GaN:La (16.7 cat%), layered hexagonal structure with the layers fixed flat, epitaxially strained to the (0001) plane of the wurtzite phase at -3% biaxial strain, single Ga$_{40}$La$_8$N$_{48}$ SQS by HSE06 on r2SCAN+rVV10 geometries (remark: not checked against measurements) -> highest filled level relative to the wurtzite film's (aligned at the anions) 0.09 eV, lowest empty level relative to the wurtzite film's (aligned at the anions) -0.50 eV